Computed values

At the r²SCAN level, a neutral As antisite on the N site (site 2 of 3) in Ga2NAs [Pm] (24-atom cell) shows an average outward relaxation of the first-neighbor shell around the defect of 0.290 Å and a maximum host-atom displacement Δr_max of 0.458 Å. At the GGA-PBEsol level, a Co2RhSc3(101) slab [P4/mmm] (8.9 Å film) shows a surface energy per unit area of 2.27 J m⁻². According to r²SCAN, an ordered TiIn0.8Ga0.2(101) slab [P4/mmm] (11.6 Å film) has a N(E) within ~0.2 eV of E_F of 0.841 states/eV per atom. At the optB88-vdW level, Au incorporated on the Cu sublattice in InCu2Mg [P63/mmc] (1 in 12) shows a N(E) within ~0.4 eV of E_F of 0.282 states/eV per atom. At the HSE12s level, GaCd2CuTe3S [Cm] (remark: doubtful: it includes the strain energy of another functional's geometry) shows a ΔE_mix vs. I-42m CuCd2GaTe4 and I-42m CuCd2GaS4 of 23.49 meV per atom. At the GGA-PBEsol level, Ni2TiHfSiGe [Cm] shows a volume per atom of 15.1 A^3/atom. According to HSEsol, a BiSc5Se4(001) slab [Immm] (9.7 Å film) (remark: doubtful: it includes the strain energy of another functional's geometry) has a surface energy per unit area of 0.95 J m⁻². According to r²SCAN, the (101) surface of Ca3Ga2O6 [I4/mmm] (3.7 Å film) has a valence band maximum below the vacuum level of 5.83 eV. At the GGA-PBEsol level, CuGa3Os4La2C2 [I4mm] shows a bulk modulus K of 189 GPa. At the HSE level, Mg substituting for Be (site 2 of 2) in Be2SnSiAs4 [I-4] (1 in 10) (remark: doubtful: it includes the strain energy of another functional's geometry) shows a substitution energy of -0.26 eV. According to r²SCAN, a neutral Sc antisite on the Al site (12-fold site) in Al5FeSc [P4/mmm] (28-atom cell, from the pure elements) has a formation energy of 1.27 eV. At the r²SCAN+D3(BJ) level, RbCsBr2F2 [I4mm] shows an electron effective mass of 1.38 m_0.